Computed values

BeZn2Si3As6 [Fdd2], (010) surface
functional: the study of adsorption in HSE06+D4 (starting from r2SCAN's structures)
adsorption energy ΔE_H calculated with HSE06+D4: -0.24 eV

Hf30AuC15PBr29(001) surface [#8]
functional: the study of adsorption in HSE06+D4 (starting from r2SCAN's structures)
adsorption energy ΔE_H calculated with HSE06+D4: -0.55 eV

Nb4N5(001) surface [#115]
functional: the study of adsorption in HSE06+D4 (starting from r2SCAN's structures)
adsorption energy ΔE_H calculated with HSE06+D4: -1.53 eV

Ga3Pd2La(10-10) surface [#191]
functional: the study of adsorption in HSE06+D4 (starting from r2SCAN's structures)
adsorption energy ΔE_H calculated with HSE06+D4: -0.54 eV
CO adsorption energy (HSE06+D4): -0.94 eV
E_ads(H) − E_ads(CO) (HSE06+D4): 0.39 eV

alpha-Fe2O3 [R-3c], (01-12) surface, slab: large
functional: the study of adsorption in HSE06+D4 (starting from r2SCAN's structures)
adsorption energy ΔE_H calculated with HSE06+D4: -0.75 eV

Bi3Au2La5Sb2(01-14) surface [#164]
functional: the study of adsorption in HSE06+D4 (starting from r2SCAN+D4's structures)
adsorption energy ΔE_H calculated with HSE06+D4: -0.55 eV

VK2RbSe3S(011) surface [#62], slab: large
functional: the study of adsorption in HSE06+D4 (starting from r2SCAN+rVV10's structures)
adsorption energy ΔE_H calculated with HSE06+D4: 0.11 eV

ordered Mg0.2Zn0.8MoAl2(312) surface [#87]
functional: the study of adsorption in HSE06+D4 (starting from r2SCAN's structures)
adsorption energy ΔE_H calculated with HSE06+D4: -0.91 eV
adsorption energy ΔE_N calculated with HSE06+D4: -1.91 eV
E_ads(H) − E_ads(N) (HSE06+D4): 1.00 eV

Sn3Pt12Ta(0001) surface [#166]
functional: the study of adsorption in HSE06+D4 (starting from r2SCAN's structures)
adsorption energy ΔE_H calculated with HSE06+D4: -1.00 eV
adsorption energy ΔE_S calculated with HSE06+D4: -1.56 eV
E_ads(H) − E_ads(S) (HSE06+D4): 0.56 eV

Al18Zn7Mo9MgGe(100) surface [#1]
functional: the study of adsorption in HSE06+D4 (starting from r2SCAN's structures)
remark: on one of two sides that nearly tie
adsorption energy ΔE_H calculated with HSE06+D4: -0.63 eV
E_ads(H) − E_ads(N) (HSE06+D4): 0.90 eV

MgIn2Se4 (magnesium indium selenide) [#82], (110) surface
functional: the study of adsorption in HSE06+D4 (starting from r2SCAN+rVV10's structures)
adsorption energy ΔE_H calculated with HSE06+D4: 0.46 eV

AlNdCaO4(010) surface [#65], slab: large
functional: the study of adsorption in HSE06+D4 (starting from r2SCAN's structures)
remark: at this coverage
adsorption energy ΔE_H calculated with HSE06+D4: 1.03 eV